Computed values

According to r2SCAN+rVV10, NaTaTe2 (P63/mmc, no. 194) has a formation energy of -0.61 eV/atom.